Calculated properties

ZnInGaO$_{4}$ (IGZO) (R3m), As at an interstitial site, ordered model, charge +3, no free-carrier scattering, averaged over directions; PBEsol (partly with r2SCAN force constants) + T-matrix and Boltzmann transport (remark: the same calculation in r2SCAN missed its lab check on dopants that give free carriers; the defect's scattering is probably a little low; the real, disordered material conducts heat much less well; rough, as an atom is too loosely held to be harmonic); number density of defects degrading the 300 K lattice thermal conductivity by 10%: 6.3e+18 cm⁻³; number density of defects degrading the 300 K lattice thermal conductivity by 50%: 1.2e+20 cm⁻³